Computed values

Formula  Space group  System  Functional  Electron affinity [eV]
vacancy-ordered double perovskite K2TiCl6  #225  (1 1 1) surface, 5.6 Å slab  r2SCAN+rVV10  4.60